formula; symmetry; system; functional; mean atomic volume [Å^3/atom]
tetragonal SrSnTi2Se6; P4/mmm; 6 GPa; PET-OMAD-S (machine-learned potential); 22